free-standing (100) slab of antipolar orthorhombic (Pbca) Hf0.5Zr0.5O2 with 6 cation layers, hkl for a 10.0 × 5.2 × 5.1 Å cell, Hf/Zr planes alternating, +1 O (peroxide) per face per 27 Å² by r²SCAN+rVV10 (remark: not checked against measurements) -> cation layer 1 effective coordination number (layers numbered from the surface, mean of top and bottom) 5.9, cation layer 2 effective coordination number (layers numbered from the surface, mean of top and bottom) 6.1, cation layer 3 effective coordination number (layers numbered from the surface, mean of top and bottom) 6.8
free-standing α-PbO2-type (Pbcn) GeO2(001) slab with 6 cation layers, Miller indices referred to a 4.3 × 5.3 × 4.8 Å cell, 2×1 surface cell, 2 H2O adsorbed per 46 Å² cell on each surface by r²SCAN+rVV10 (remark: not checked against measurements) -> cation layer 1 effective coordination number (layers numbered from the surface, mean of top and bottom) 5.3, cation layer 2 effective coordination number (layers numbered from the surface, mean of top and bottom) 5.9, cation layer 3 effective coordination number (layers numbered from the surface, mean of top and bottom) 6.0
unsupported (0001) nanosheet of 6 cation layers taken from the wurtzite polymorph of ZnO (P6_3mc), 2×2 in-plane cell, positive termination decorated with F⁻ and negative termination with H⁺, 3 of each per 36 Å² by r²SCAN+rVV10 (remark: not checked against measurements) -> effective coordination number in cation layer 1, counted from the positively polarized surface 5.2, effective coordination number in cation layer 2, counted from the positively polarized surface 3.9, effective coordination number in cation layer 3, counted from the positively polarized surface 3.9, effective coordination number in cation layer 4, counted from the positively polarized surface 3.9, effective coordination number in cation layer 5, counted from the positively polarized surface 3.9, effective coordination number in cation layer 6, counted from the positively polarized surface 3.8